First-principles data

Within HSE06, hafnium zirconium niobium nitride (HfZrNbN2) (R3m, #160) is found to have an E_form of -1.42 eV per atom. magnesium lutetium oxide (MgLu2O4) (Imma, #74) was studied in vdW-DF-cx (remark: doubtful: it includes the strain energy of another functional's geometry), where its E_form equals -3.38 eV per atom. Within r2SCAN, Li2AgPSe2S2 (Fmm2, #42) is found to have an E_form of -0.74 eV per atom. Within PBEsol, ZnZr3 intermetallic (Pmm2, #25) is found to have an E_form of -0.03 eV per atom. TaNbCuAl3 intermetallic (R3m, #160) was studied in PET-OMAD-S (machine-learned potential), where its E_form equals -0.37 eV per atom. Mg2AuIn (P4/mmm) was studied in mBEEF, where its E_form equals -0.42 eV per atom. Cd3ZnS2Te2 (P3m1, #156) was studied in PBEsol, where its E_form equals -0.49 eV per atom. Within mBEEF, W3Rh2Pt intermetallic (P3m1, #156) is found to have an E_form of -0.01 eV per atom. CdYZn4 intermetallic (P6/mmm, #191) was studied in HSE06, where its E_form equals -0.27 eV per atom. Within HSE06, CaPd2 (Imma) is found to have an E_form of -0.63 eV per atom. IrPTe (P213) was studied in r2SCAN, where its E_form equals -0.58 eV per atom. Within vdW-DF-cx, ZrAgGa (F-43m) is found to have an E_form of -0.13 eV per atom. MnW2Co3Pt3Ni3 (P-1, #2) was studied in HSE06 (remark: doubtful), where its E_form equals -0.19 eV per atom. Within r2SCAN+D4, Zn5Se2Te3 (I-4m2, #119) (remark: doubtful: it includes the strain energy of another functional's geometry) is found to have an E_form of -0.64 eV per atom. GeSi5C6 (C222, #21) was studied in LDA, where its E_form equals -0.17 eV per atom. scandium gallium nitride (Sc3GaN4) (Cmmm, #65) was studied in r2SCAN, where its E_form equals -1.67 eV per atom. tungsten titanium carbide (WTi3C4) (Pmm2, #25) was studied in HSE06, where its E_form equals -0.15 eV per atom. RuCu3 intermetallic (Pmmm, #47) was studied in PBEsol, where its E_form equals 0.23 eV per atom. Within HSE06, PdCu2In intermetallic (P4/mmm, #123) (remark: doubtful: it includes the strain energy of another functional's geometry) is found to have an E_form of -0.31 eV per atom. Within r2SCAN, zirconium aluminum silicide (ZrAl2Si) (I4/mmm, #139) is found to have an E_form of -0.47 eV per atom. gallium aluminum indium antimonide (Ga2AlIn2Sb5) (R3m, #160) was studied in PET-OMat-S (machine-learned potential), where its E_form equals -0.11 eV per atom. Within RPA@r2SCAN, calcium titanium platinum oxide (Ca2TiPtO6) (I4/m, #87) is found to have an E_form of -2.50 eV per atom. HfZr2Co3Zn3In3 (Imm2) was studied in r2SCAN, where its E_form equals -0.17 eV per atom. RuPtGa2 intermetallic (P4/mmm, #123) was studied in HSE06 (remark: doubtful: it includes the strain energy of another functional's geometry), where its E_form equals -0.68 eV per atom. Sc5Co4Fe intermetallic (P4/mmm, #123) was studied in PET-OMat-S (machine-learned potential), where its E_form equals -0.29 eV per atom. W2CrFe intermetallic (Fm-3m, #225) was studied in MACE-MPA-0 (machine-learned potential), where its E_form equals 0.12 eV per atom. Within PBEsol, TiSiO4 (P2/c, #13) is found to have an E_form of -2.94 eV per atom. BeCdZn4S2TeSe3 (P1, #1) was studied in MACE-MPA-0+D3(BJ) (machine-learned potential), where its E_form equals -0.66 eV per atom. BaSrTa4O12 (P2/m) was studied in SOGGA, where its E_form equals -3.02 eV per atom. Within SOGGA11, WNb2Si2 (P4/mbm) is found to have an E_form of -0.41 eV per atom. Within MS0, SrCu2Al intermetallic (R-3m, #166) is found to have an E_form of -0.26 eV per atom. Within PET-OMat-S+D3(BJ) (machine-learned potential), In6As5Sb (Pmm2) is found to have an E_form of -0.14 eV per atom.